First-principles data

formula, case, method, remark, result
CH3CH2C_ads on ruthenium (10-15), -, optB88-vdW//rev-vdW-DF2, the same calculation in rev-vdW-DF2 missed its lab check, formation energy with CH4(g) and H2(g) as reference states 1.53 eV
AlF2_ads on iridium (111), -, r2SCAN+rVV10//rev-vdW-DF2, the same calculation in rev-vdW-DF2 missed its lab check, formation energy E_f with respect to solid aluminum and gaseous HF and H2 -4.50 eV
CH2CCH_ads on molybdenum (110), -, RPBE//rev-vdW-DF2, the same calculation in rev-vdW-DF2 missed its lab check, formation energy with CH4(g) and H2(g) as reference states 2.67 eV
one N atom replacing one O atom in a-InGaZnO4 at a reduced density of 4.75 g/cm³, "parent site O, CN = 3: Zn 2.06 Å, In 2.07 Å, In 2.09 Å, Fermi level: CBM, references: ½N2, ½O2", r2SCAN meta-GGA, "a learned potential made the glass; not checked against measurements, and a related check on crystals missed; a single hole may be bound too weakly; one site in one model", energy required to form the defect in charge state 0 4.15 eV
CH3C(C)OH_ads on rhodium (211), -, RPBE//rev-vdW-DF2, the same calculation in rev-vdW-DF2 missed its lab check, "formation energy E_f with respect to gaseous CH4, H2O and H2 3.76 eV"
interstitial hydrogen close to the interface of o-Hf0.5Zr0.5O2(100) with amorphous SiO2, "4.0 Å into the orthorhombic Hf0.5Zr0.5O2 from interface 2, bonded to 1 O at charge +1, bonded to 2 Hf + 1 Zr at charge -1, Fermi level at the VBM of orthorhombic Hf0.5Zr0.5O2, against H2 molecules", HSE06 hybrid DFT, "one site in one model; the H stays a proton, with its electrons on the stack's own atoms; not checked against measurements", formation energy of the 0 charge state 2.24 eV
N(CH3)2(ads) on Si-terminated t-MoSi2(112) with preadsorbed Si (14.5 nm⁻²), simulation cell of 1.24 nm² in the surface plane, r2SCAN+rVV10//rev-vdW-DF2, the same calculation in rev-vdW-DF2 missed its lab check on clean surfaces; the layer is metastable, "formation energy E_f with respect to gaseous CH4, NH3 and H2 0.79 eV; adsorption energy relative to that on the clean surface (positive = destabilized) 0.01 eV"